| compound | symmetry | case | functional | remark | Δρ⊥/ρ0 (orbital, averaged over three axes, Bλ = 100 T·nm) [%] | Δρ⊥/ρ0 (orbital, averaged over three axes, Bλ = 1000 T·nm) [%] | orbital contribution to the longitudinal magnetoresistance at Bλ = 100 T nm, averaged over x, y and z [%] | orbital contribution to the longitudinal magnetoresistance at Bλ = 1000 T nm, averaged over x, y and z [%] |
|---|---|---|---|---|---|---|---|---|
| yttrium aluminum carbide (Y3AlC3) | #51 | DFT-r2SCAN optimised structure, b0 < a0 < c0 | PBEsol + Boltzmann transport with a constant mean free path | not checked against measurements; without dispersion, so weakly bound layers or chains may lie too far apart | 1.1 | 44 | 0.35 | 7.6 |